DFT results

According to rev-vdW-DF2, Si$_{2}$Br$_{6}$ in solid form (molecular solid, C2/m, 1 f.u. per primitive cell) has a mean Si-Br bond length of 2.223 Å, a mean Si-Si bond length of 2.337 Å, a shortest intermolecular Br-Si contact of 4.17 Å and a shortest intermolecular Br-Br contact of 3.89 Å.